{"formula": "Na₆SiTe", "sg": "#187", "case": "(112̄0) surface plane, film thickness 5.3 Å", "xc": "PET-OMat-S (machine-learned potential)", "E_surf [J m⁻²]": 0.2}
{"formula": "CaMg", "sg": "R-3m", "case": "(11-20) surface, 14.8 Å film", "xc": "PBE", "E_surf [J m⁻²]": 0.5}
{"formula": "HfCdO₃", "sg": "#12", "case": "(001) surface plane, film thickness 14.1 Å", "xc": "SevenNet-l3i5 (machine-learned potential)", "E_surf [J m⁻²]": 0.9}
{"formula": "TaSiAs", "sg": "#129", "case": "(100) surface plane, film thickness 7.0 Å", "xc": "r2SCAN", "E_surf [J m⁻²]": 2.0}